hydroxylated (1̄11) surface of monoclinic ZrO₂ with 4.5 bridging OH groups per nm², surface Zr atom (bonded to 7 O, and to O of the adsorbate; 1.2 Å below the adsorbate-free surface's top heavy atom) beside intact adsorbed tricarbonyl(1,3-cyclohexadiene)ruthenium, adsorbate coverage of 0.75 per nm² by r2SCAN ΔSCF on r2SCAN+rVV10 geometries (remark: its lab check passed, but had no case like this; its calibration, in a metal, may not carry over; less sure for a transition metal in a compound) => core-level Zr 3d5/2 binding energy (from the vacuum level of the adsorbate-free surface, calibrated to one measured line) 186.61 eV